Task: estimate the RPBE//rev-vdW-DF2 result for Ti(NH)I2(ads) → Ti(NH)I(ads) + I(ads) on TiN(100) with mixed N/Ti termination (remark: this method puts whole depositions too far uphill).
Answer: surface reaction energy ΔE, each adsorbate in its own cell 0.68 eV

Task: estimate the r²SCAN+rVV10 result for one Cl2 molecule in densified amorphous SiO2 (at one cell's bottleneck, in a ring of 8 Si and 8 O atoms, centred 2.12 Å from the nearest atom of the undisturbed glass, closest contact Cl to O 2.65 Å, at the transition state) (remark: the glass is a bond-switching model; for the intact gas, which may also react with the glass; a lower path may be missing).
Answer: highest harmonic normal-mode frequency of the gas species with the glass network fixed 570 cm⁻¹, 2nd largest harmonic wavenumber of the guest species with the host immobilized 270 cm⁻¹, 3rd highest harmonic frequency of the guest (host atoms fixed) 260 cm⁻¹, harmonic wavenumber ν̃ of the 4th highest guest mode in a rigid glass matrix 190 cm⁻¹ and harmonic wavenumber ν̃ of the 5th highest guest mode in a rigid glass matrix 180 cm⁻¹

Q: What does HSE06 hybrid DFT give for a N-on-Ga antisite defect (NGa) in wurtzite GaN (net magnetization 0 μB (q = +2), 1 μB (q = +1), metastable geometry for q = +1) (remark: such values missed their lab check)?
A: The relaxation energy in charge state +2, from the equilibrium geometry of charge state +1 is 0.81 eV, the Huang–Rhys factor in charge state +2, starting from the geometry of charge state +1 is 27, the accepting-mode phonon energy ħΩ for charge state +2, along the +2/+1 configuration coordinate is 26 meV, the relaxation energy in charge state +1, from the equilibrium geometry of charge state +2 is 0.91 eV, the Huang–Rhys factor in charge state +1, starting from the geometry of charge state +2 is 34 and the accepting-mode phonon energy ħΩ for charge state +1, along the +2/+1 configuration coordinate is 24 meV.

Task: estimate the PBE0-D3(BJ)//ωB97X-D3(BJ) result for gaseous SeCl(SMe) (name: chloro(methanethiolato)selenium) (remark: not checked against measurements).
Answer: vertical IP 8.90 eV, IP_ad 8.48 eV, vertical first electron affinity 0.44 eV, adiabatic electron affinity EA_ad 1.66 eV and first VDE of the corresponding monoanion 2.88 eV

Task: estimate the r²SCAN+rVV10 result for a full inhibitor layer of butanal (bound by butanal → C4H7O* + H*) on bare TiSi2 (C54) (001) (surface cell area 1.57 nm², 3.8 molecules nm⁻²) (remark: the slab has a lower form).
Answer: average length of the C–Ti bonds anchoring the molecules to the surface 2.44 Å, average length of the C–Si bonds anchoring the molecules to the surface 2.03 Å, average length of the O–Ti bonds anchoring the molecules to the surface 1.96 Å, average length of the O–Si bonds anchoring the molecules to the surface 1.72 Å, mean net Bader charge of the largest adsorbed fragment per molecule -1.84 e and change in the surface-normal dipole moment per cell compared with the uninhibited surface, positive if its positive end is on the vacuum side 0.07 e Å

Task: estimate the r²SCAN ΔSCF on r²SCAN+rVV10 geometries result for an O atom (in C2F3O2; bonded to C, and to Al of the surface) of reacted CF3COOH (split into C2F3O2 (on Al) and H (on O)) on bare, unpassivated (0001) surface of the α polymorph of Al2O3 (θ = 0.73 nm⁻²) (remark: its lab check passed, but had no case like this; other products may be lower).
Answer: binding energy Eb of the oxygen 1s level with respect to the vacuum level of the surface without adsorbates (calibrated to one measured line) 537.71 eV, O 1s binding energy shift relative to the substrate peak 2.38 eV, O 1s XPS shift due to initial-state effects, measured from the substrate's own peak 1.66 eV and final-state contribution to the O 1s core-level shift relative to the substrate peak 0.72 eV

Q: What does HSE06 hybrid DFT give for interstitial Be diffusion in m-HfO2 (path: the lowest for long-range travel along one line, charge +2) (remark: a rival form or path lies close; not checked against measurements)?
A: The volume of migration, defined as +∂Em/∂p is 2.6 Å^3, the slope of migration energy vs. tensile biaxial strain in the (001) plane is 6 meV/% and the strain sensitivity of the diffusion (migration) barrier, ∂Em/∂ε, uniaxial stress along [100], tension positive is -27 meV/%.

Task: estimate the ωB97M-V/SMD//B3LYP-D4 result for aqueous Si-N bond scission in Si(NH2)2(OH)-N(SiH3)2 (a cluster representing silicon nitride) by HF in the presence of H3O⁺ (explicit solvation by 3 extra waters, 1 molar etchant in preassociated form, associative channel) (remark: this method missed its lab check; probably overstates the barrier, as another protonated group would leave first; ωB97M-V's Si-N barriers are far below those from measured etch rates).
Answer: overall free-energy barrier ΔG‡ (25 °C, largest climb from the reactants or any earlier minimum) 43.6 kJ mol⁻¹ and log10 of the pseudo-first-order Eyring rate constant per bond in s⁻¹ at 25 °C and 1 mol/L preassociated etchant 5.1

Q: What does r2SCAN meta-GGA give for Ti on the Cu site at the (101)[010] symmetric tilt grain boundary in θ-CuAl2 (areal solute density 1/0.92 nm⁻²) (remark: not checked against measurements; a lower structure of the clean boundary exists)?
A: The ΔW_sep per solute atom (Rice-Wang), as-cleaved solute site, negative for embrittlement is 0.03 eV, the ΔW_sep per unit area, no solute redistribution after cleavage is 0.01 J/m2 and the E_seg^FS (substitutional in bulk CuAl2 → as-cleaved surface site, negative = bound) is -0.40 eV.

Task: estimate the CCSD(T)//ωB97X-D3(BJ) result for the vapor-phase elimination of atomic Br from AuBr3 to give AuBr2 (remark: not checked against measurements; includes a large, rough spin-orbit shift).
Answer: bond strength (BDE, 0 K) 0.93 eV

Q: What does r2SCAN meta-GGA give for an H atom (neighbours In at 1.77 Å (which has 4 O), In at 1.91 Å (5 O); nearest O at 2.34 and 2.67 Å) at an O vacancy holding one H (charge 0; as H on metal; the missing O was bonded to 3 In and 1 Ga; nearest metals In at 1.6 Å, Ga at 2.2 Å, In at 2.3 Å, In at 3.3 Å and Ga at 3.6 Å) in a-In-Ga-O (cation ratio In:Ga = 1:1) (remark: a learned potential made the glass; this form is never the stable one in HSE06)?
A: The s-channel spin population in the atom's projector augmented-wave sphere is 0.004 electrons.

Task: estimate the CCSD(T)//ωB97X-D3(BJ) result for the gas-phase dissociative ionization e⁻ + AsF4 → AsF3 + F⁺ + 2 e⁻ (remark: not checked against measurements).
Answer: thermochemical threshold Eth(0 K) 18.78 eV

Q: What does ωB97M-V//PBE0-D3(BJ) give for the gas-phase reaction AuCl(CNMe) → AuCl + CNMe (CNMe: methyl isocyanide) (remark: this method missed its lab check)?
A: The bond dissociation enthalpy at 298 K is 246.8 kJ mol⁻¹, the ΔGr at 298 K and 1 bar is 201 kJ mol⁻¹, the ΔGr at 500 K and 1 bar is 168 kJ mol⁻¹ and the ΔGr at 700 K and 1 bar is 136 kJ mol⁻¹.

Q: What does a mean-field microkinetic model on r²SCAN+rVV10//rev-vdW-DF2 (worse than guessing on published processes) give for the CpMo(CO)2(allyl)/H2O thermal ALD process for Mo on Mo(321) (doses: 10 Pa for 2 s then 100 Pa for 10 s, with 5 s purges) (remark: this model missed its lab check; every site acts as a step edge in the model; the precursor already loosens a ligand as it lands; the model has no sink for the precursor's carbon, so any that stays limits growth; saturation is unsure, as dense layers rebuild the surface; no growth of Mo, with solid C favoured; that may be false, as this functional puts deposition too far uphill)?
A: The net Mo growth per cycle at 100 °C is 0.00 atoms/nm² and the net Mo growth per cycle at 200 °C is 0.050 atoms/nm².

Q: What does transition-state theory on r²SCAN+rVV10 give for the reaction MoF6 → MoF5* + F* on clean Pt(111) (in-plane cell area 1.07 nm², pressure of the gas 10 Pa) (remark: this method missed its lab check on sticking probabilities; a higher saddle may lie on the way; a structure isn't fully relaxed; its electronic state is in doubt; the product can fall back, so it assumes a further step that takes 1 s)?
A: The log10(r_net / s⁻¹) per site at 150 °C, competing reactions neglected is -12.7, the log10(r_net / s⁻¹) per site at 250 °C, competing reactions neglected is -12.4, the log10(r_net / s⁻¹) per site at 350 °C, competing reactions neglected is -12.1 and the log10(r_net / s⁻¹) per site at 450 °C, competing reactions neglected is -11.9.

Task: estimate the RPBE on r²SCAN geometries result for Si on N's site in HfN (Fm-3m) (remark: not checked against measurements).
Answer: heat of solution of silicon (references: bulk Si, N2) 4.99 eV